hydroxylated MgO(111), with 13.1 bridging OH per nm², after replacing 6.6 OH per nm² by F (0.92 nm² cell) was studied in r2SCAN+rVV10 (remark: from a provisional projection), where its arithmetic mean of the F-Mg ICOHP over added F atoms bonded to 3 Mg equals -1.29 eV and its ⟨ICOBI⟩(F–Mg), added F, CN_Mg = 3 equals 0.10.